First-principles data

Within r²SCAN+rVV10, atomic N adsorbed on Ru(0001), with a full layer of H in fcc hollows (coverage 0.99 per nm²) (remark: at best metastable, as a reacted form is lower in r2SCAN+rVV10; a bond of the surface opens) is found to have a shortest adsorbate–surface N–Ru distance of 1.95 Å.